- AgBiS2 [P4mm]: GAM lowest optical phonon at the zone centre (negative if imaginary) -68.68 cm⁻¹
- Ag<sub>2</sub>Co<sub>4</sub>MoTi [P-4m2]: DFT-PBEsol volume 13 Å³/atom
- RhV<sub>5</sub>Zn<sub>2</sub> [P-4m2]: MACE-MPA-0 (machine-learned potential) volume 13 Å³/atom
- Co<sub>2</sub>Cu<sub>2</sub>MoTi<sub>3</sub> [P4mm]: DFT-HSE06 density of states within about 0.2 eV of the Fermi level 0.236 states/eV per atom, shear modulus (Hill average) 85.68 GPa, Young's modulus (Hill average) 221.9 GPa, elastic constant C11 324.2 GPa, elastic constant C12 91.34 GPa, elastic constant C13 141.2 GPa
- HfNi<sub>4</sub>Zn [F-43m]: PET-OMat-S (machine-learned potential) lowest optical phonon at the zone centre (negative if imaginary) 91.46 cm⁻¹
- CaFeP<sub>2</sub>Ru [I-4m2]: DFT-HSE06 density of states within about 0.2 eV of the Fermi level 0.221 states/eV per atom
- Ag<sub>3</sub>Cd [P6<sub>3</sub>/mmc], +1.5% biaxial strain in the (0001) plane: DFT-r2SCAN lattice constant a 5.949 Å, lattice constant c 4.758 Å, density 9.931 g/cm³, mean distance to the nearest neighbour 2.929 Å, shortest distance from Ag to its first shell of neighbours 2.925 Å, longest distance from Ag to its first shell of neighbours 3.001 Å
- IrPb [Cmcm]: DFT-HSE06 elastic Debye temperature 218.5 K
- C<sub>3</sub>NbTaW [P3m1]: WC calculated band gap 0.0 eV
- GeH3Br [Cmc21]: rVV10 (remark: without LO-TO splitting) highest zone-center phonon frequency 2125 cm-1
- CoFe<sub>3</sub>Ni<sub>12</sub> [P4/mmm]: EAM (force field) lowest optical phonon at the zone centre (negative if imaginary) 83.93 cm⁻¹
- S<sub>3</sub>Sc<sub>2</sub> [Fddd], +1.6% uniaxial strain along [001]: SevenNet-l3i5 (machine-learned potential) energy relative to the unstrained cell 1.585 meV/atom, uniaxial stress, positive in tension 1.470 GPa